Simulation summary

| Crystal | Symmetry | System | Functional | Remark | Result |
|---|---|---|---|---|---|
| beta-quartz SiO2 | - | under biaxial strain of +1.5% in the (0001) plane | non-SCC DFTB (tight binding) | - | energy relative to the unstrained cell 2.521 meV/atom; mean in-plane stress, positive in tension 2.072 GPa |
| BiSb5Te9 | Cm | under biaxial strain of -2.4% in the (001) plane | PBE+D3(BJ) | - | energy relative to the unstrained cell 8.218 meV/atom; mean in-plane stress, positive in tension -1.730 GPa |
| H2Mg2SiO5 | Imm2 | (001) plane strained biaxially by +2%, remaining dimensions unchanged | DFT-r2SCAN | - | energy relative to the unstrained cell 5.119 meV/atom; mean in-plane stress, positive in tension 3.881 GPa |
| Mo4SSe7 | P3m1 | under biaxial strain of -1% in the (0001) plane | PET-OMat-S+D3(BJ) (machine-learned potential) | - | energy relative to the unstrained cell 2.647 meV/atom; mean in-plane stress, positive in tension -2.217 GPa |
| SbVTe4 | - | 2D sheet, uniaxial strain εyy = -1.5%, y in-plane and ⊥ shortest lattice vector | CHGNet 0.3.0 (machine-learned potential) | doubtful: it relaxed to a cell whose proportions differ from the given one's by over 8% | energy relative to the unstrained cell 0.212 meV/atom; uniaxial stress, positive in tension -0.098 N/m |
| Li4AlGa3O8 | P1 | +2.4% biaxial strain in the (001) plane, other dimensions held | PET-OMAD-S+D3(BJ) (machine-learned potential) | - | energy relative to the unstrained cell 8.146 meV/atom; mean in-plane stress, positive in tension 5.031 GPa |
| WMo3S8 | Imm2 | under biaxial strain of -0.5% in the (010) plane | GFN1-xTB (tight binding) | doubtful: it relaxed to a cell whose proportions differ from the given one's by over 8% | energy relative to the unstrained cell 0.531 meV/atom; mean in-plane stress, positive in tension -0.999 GPa |
| ScBSe3 | I-4m2 | under biaxial strain of +3% in the (001) plane | PET-MAD-S 1.6 (machine-learned potential) | - | energy relative to the unstrained cell 22.55 meV/atom; mean in-plane stress, positive in tension 5.492 GPa |
| Hg | P6/mmm | uniaxial ε_[0001] = +1.6%, ε⊥ = 0 | DFT-PBE | - | energy relative to the unstrained cell 0.449 meV/atom; uniaxial stress, positive in tension 0.317 GPa |
| NbW3C2N2 | Pmm2 | under biaxial strain of -1% in the (001) plane | PET-OMat-S (machine-learned potential) | - | energy relative to the unstrained cell 5.459 meV/atom; mean in-plane stress, positive in tension -8.292 GPa |
| cristobalite-like BPO4 | - | under biaxial strain of +1.5% in the (001) plane | MACE-MPA-0+D3(BJ) (machine-learned potential) | - | energy relative to the unstrained cell 1.041 meV/atom; mean in-plane stress, positive in tension 1.054 GPa |
| In5GaN6 | P31m | uniaxial [1-100] strain of +3% | DFT (LDA) | - | energy relative to the unstrained cell 6.648 meV/atom; uniaxial stress, positive in tension 5.039 GPa |
| 4H-ZnS | - | under biaxial strain of +1.5% in the (0001) plane | Stillinger-Weber (force field) | - | energy relative to the unstrained cell 2.518 meV/atom; mean in-plane stress, positive in tension 1.367 GPa |
| Cd5S3Se2 | R3m | (11-20) plane strained biaxially by -1.5%, remaining dimensions unchanged | PET-MAD-S 1.6 (machine-learned potential) | - | energy relative to the unstrained cell 4.772 meV/atom; mean in-plane stress, positive in tension -1.941 GPa |
| Na3Cu5O4 | Cm | under biaxial strain of -2.4% in the (001) plane | DFT-PBEsol | - | energy relative to the unstrained cell 4.113 meV/atom |
| MgZn4O5 | C2/m | under biaxial strain of -0.5% in the (001) plane | DFT-r2SCAN | - | energy relative to the unstrained cell 0.450 meV/atom; mean in-plane stress, positive in tension -1.500 GPa |
| ceria (CeO2) | - | (111) plane strained biaxially by +1.5%, remaining dimensions unchanged | DFT-PBEsol | - | energy relative to the unstrained cell 6.710 meV/atom; mean in-plane stress, positive in tension 5.843 GPa |
| Cs2LiSbBr6 | Amm2 | applied [001]–[100] shear of +0.75% | DFT-PBE | - | energy relative to the unstrained cell 0.029 meV/atom; shear stress 0.036 GPa |
| Bi3Sb | Pm | +0.75% uniaxial strain along [001] | DFT (LDA) | - | energy relative to the unstrained cell 0.333 meV/atom; uniaxial stress, positive in tension 0.429 GPa |
| HfZrS4 | - | sheet, +1.5% biaxial strain in its plane | DFT-PBEsol | - | energy relative to the unstrained cell 4.886 meV/atom; mean in-plane stress, positive in tension 1.352 N/m |
| MnFe3Ni4 | P2/m | under biaxial strain of -0.75% in the (001) plane | MEAM (force field) | - | energy relative to the unstrained cell 1.318 meV/atom; mean in-plane stress, positive in tension -2.482 GPa |
| Pb2LaNbO6 | Pmm2 | uniaxial [001] strain of -1% | DFT-PBEsol | - | energy relative to the unstrained cell 0.283 meV/atom; uniaxial stress, positive in tension -0.316 GPa |
| La3ReO8 | Cmcm | uniaxial [100] strain of -0.5% | DFT-PBEsol | - | energy relative to the unstrained cell 0.165 meV/atom; uniaxial stress, positive in tension -0.687 GPa |
| Na3AsS4 | P-421c | under biaxial strain of -1.2% in the (100) plane | DFT-PBE | - | energy relative to the unstrained cell 1.228 meV/atom; mean in-plane stress, positive in tension -0.575 GPa |
| cubic WO3 | - | uniaxial [111] strain of +1.2% | DFT-r2SCAN | - | energy relative to the unstrained cell 1.189 meV/atom; uniaxial stress, positive in tension 2.444 GPa |
| wurtzite GaN | - | under biaxial strain of -1.5% in the (11-20) plane | DFT-PBEsol | - | energy relative to the unstrained cell 6.058 meV/atom; mean in-plane stress, positive in tension -5.810 GPa |
| cubic perovskite SrTiO3 | - | uniaxial [110] strain of -1% | rigid-ion Morse (force field) | - | energy relative to the unstrained cell 0.980 meV/atom; uniaxial stress, positive in tension -2.617 GPa |
| TiTaNbCo9 | P4mm | (001) plane strained biaxially by +2%, remaining dimensions unchanged | PET-OMat-S (machine-learned potential) | - | energy relative to the unstrained cell 12.40 meV/atom; mean in-plane stress, positive in tension 7.710 GPa |
| Mg2ZnCl6 | C2/m | (100) plane strained biaxially by +2%, remaining dimensions unchanged | SevenNet-0+D3(BJ) (machine-learned potential) | - | energy relative to the unstrained cell 2.691 meV/atom; mean in-plane stress, positive in tension 0.907 GPa |
| 3R-MoSe2 | - | under biaxial strain of -3% in the (0001) plane | PBE+D3(BJ) | - | energy relative to the unstrained cell 26.11 meV/atom; mean in-plane stress, positive in tension -7.276 GPa |
| graphite (C) | P63/mmc | -1.6% biaxial strain in the (0001) plane | DFT (LDA) | - | energy relative to the unstrained cell 19.71 meV/atom; mean in-plane stress, positive in tension -22.63 GPa |
| YHfC4 | Pmmm | -0.5% biaxial strain in the (001) plane | PET-OMat-S (machine-learned potential) | - | energy relative to the unstrained cell 0.910 meV/atom; mean in-plane stress, positive in tension -2.831 GPa |